DFT results

monoclinic Zn₃Ba₂Si (Cm); r2SCAN; bulk modulus B 36 GPa
trigonal Ga₂Co₃Ta (P-3m1); PBEsol; bulk modulus B 214 GPa
Nd2Pt3Sn5 (Cmc21); r2SCAN; bulk modulus B 102 GPa
orthorhombic InCa₂N (Cmcm); r2SCAN+rVV10; bulk modulus B 50 GPa
InSb-IV (Cmcm); r2SCAN+rVV10; bulk modulus B 43 GPa [measured: InSb (zincblende, F-43m): bulk modulus 46.5 GPa (ultrasonic)]
orthorhombic AgPd₂ (Immm); r2SCAN; bulk modulus B 153 GPa
triclinic W₂CuGdO₈ (P-1); r2SCAN+U; bulk modulus B 103 GPa
tetragonal Y₄P₃S (I4/mmm); r2SCAN+rVV10; bulk modulus B 96 GPa
alpha-dicobalt silicide; r2SCAN+rVV10; bulk modulus B 242 GPa
orthorhombic FeCu₂SiS₄ (Pmn2₁); r2SCAN; bulk modulus B 85 GPa
cubic ZnMn₃C (Pm-3m); r2SCAN; bulk modulus B 121 GPa
monoclinic ScSr₂F₇ (P2₁/c); r2SCAN; bulk modulus B 77 GPa
tetragonal Bi₂SrLi₂ (P4/nmm); r2SCAN+rVV10; bulk modulus B 34 GPa
orthorhombic Pd₃BaGe (Imma); r2SCAN; bulk modulus B 86 GPa
monoclinic Ru₃La₄ (C2/m); r2SCAN; bulk modulus B 62 GPa
tetragonal Al₂ZnHf (P4/mmm); r2SCAN; bulk modulus B 116 GPa
orthorhombic In₂NiCa (Cmcm); r2SCAN; bulk modulus B 64 GPa
Cu2B2SeS3 (C2); r2SCAN; bulk modulus B 116 GPa
tetragonal CuYOSe (P4/nmm); r2SCAN; bulk modulus B 91 GPa
Sc2CuS (Cmcm); r2SCAN; bulk modulus B 99 GPa
LiZnF3 (R3c); r2SCAN; bulk modulus B 81 GPa
L12 trinickel silicide; r2SCAN; bulk modulus B 241 GPa
monoclinic Nb₅SrSe₈ (C2/m); r2SCAN; bulk modulus B 85 GPa
orthorhombic HfGeTe₄ (Cmc2₁); r2SCAN+rVV10; bulk modulus B 29 GPa